We ran ωB97M-V//ωB97X-D3(BJ) on the gas-phase dissociation CrO2(NEtMe)2⁻ → CrO2(NEtMe)⁻ + NEtMe (remark: not checked against measurements; the double hybrid and the other functionals disagree) and found that its E_diss at 0 K is 2.16 eV.

When the etch step (*Si)SiBr3 + HBr(g) → *SiH + SiBr4(g) (HBr breaking the last Si-Si back bond) on Si(111), with one H on each top Si atom (1.15 nm² cell) is calculated with r2SCAN+rVV10, the ZPE(adsorbed reactant state) − ZPE(separated reactants) is 0.02 eV and the zero-point correction ΔE_ZPE to the energy of reaction from isolated reactants to isolated products is 0.06 eV.

When an O atom (bonded to 2 Ga and 1 Zn; 3.07 Å from the defect) at an O vacancy holding one H (charge +1; as H on metal; the missing O was bonded to 2 Ga and 1 Zn; nearest metals Ga at 1.8 Å, Ga at 2.7 Å, Zn at 3.0 Å, Zn at 3.5 Å and Ga at 3.6 Å) in amorphous Ga-Zn oxide (Ga:Zn = 1:1) is calculated with r2SCAN (remark: such values missed their lab check; a learned potential made the glass), the ¹⁷O quadrupole coupling constant (C_Q) is 5.45 MHz and the asymmetry parameter of the nuclear quadrupole interaction is 0.42.

We ran rev-vdW-DF2 on SiH3SiH2 on Si-precovered (14.8 nm⁻²), Si-terminated Mo3Si(110) (1.35 nm² cell) (remark: the layer has a lower arrangement that the search missed) and found that its net Bader charge of the adsorbate is 0.07 e, its work function change upon adsorption, ΔΦ is -0.06 eV and its wavenumber of the stiffest harmonic adsorbate mode is 2146 1/cm.

When a shorted capacitor of polar (Pca21) HfO2 (001) between Mo(110) electrodes (8 cation planes thick, bcc Mo strained to fit the film, abrupt single-domain model, polarization counted from cubic fluorite, with 1/2 N added for each outermost cation at its top interface, polarized toward the top interface, planes counted from the interface that the polarization points away from) is calculated with r2SCAN+rVV10 (remark: not checked against measurements), the mean cation Bader charge q_Bader in cation plane 7 is 2.65 e and the mean cation Bader charge q_Bader in cation plane 8 is 2.41 e.

When a Sb_Zr center in ZrC (Fm-3m, #225) (rich limits set by the pure elements or spontaneous vacancies, ignoring other compounds) is calculated with PBEsol on r2SCAN geometries (remark: not checked against measurements), the solution energy of Sb under Zr-rich conditions, relative to bulk Sb is 5.52 eV and the solution energy of Sb under C-rich conditions, relative to bulk Sb is 4.55 eV.

When the amorphous phase of Co65W35 (melt-quenched, begun with parallel moments) is calculated with PBEsol (remark: not fully relaxed; a learned potential made the glass), the average absolute atomic magnetic moment is 0.18 μB and the maximum atomic magnetic moment magnitude is 1.43 μB.

When the aqueous-phase H2O2 oxidation of the SiF3-SiH2SiH3 cluster model of Si at its Si-Si bond (3 further explicit waters, etchant at 1 mol/L, multistep oxidation) is calculated with PBE0-D3(BJ)/SMD//B3LYP-D4 (remark: this method missed its lab check; in ωB97M-V/SMD it lies below a neighboring minimum, so is no barrier from that side), the Gibbs free energy of the second transition state (H transfer) relative to the separated reactants at 25 °C is 26.3 kJ mol⁻¹.